{"formula": "Ir(cod)* + O* ⟶ Ir(cyclo[CH2CH2CHCHCH2CHCHCH])* + OH* over iridium(100)", "case": "cod: 1,5-cyclooctadiene", "xc": "harmonic transition-state theory on RPBE//rev-vdW-DF2", "base-10 logarithm of the per-site forward rate constant in s⁻¹ at 200 °C and unit coverages": 0.7, "base-10 logarithm of the per-site forward rate constant in s⁻¹ at 300 °C and unit coverages": 2.9, "base-10 logarithm of the per-site forward rate constant in s⁻¹ at 400 °C and unit coverages": 4.4, "log10 of the site-normalized backward rate constant in s⁻¹ at unit coverages, 300 °C": 3.1}
{"formula": "elementary step SiCl2CH2CHCH2* → CH2CHCH2* + SiCl2* on CoSi2(110) with mixed Co/Si termination", "xc": "harmonic transition-state theory on optB88-vdW//rev-vdW-DF2", "remark": "the same calculation in rev-vdW-DF2 missed its lab check on barriers", "log10 of the forward rate constant in s⁻¹ at 200 °C": 0.3, "log10 of the forward rate constant in s⁻¹ at 300 °C": 2.5, "log10 of the forward rate constant in s⁻¹ at 400 °C": 4.0, "log10 of the site-normalized backward rate constant in s⁻¹ at unit coverages, 300 °C": 7.8}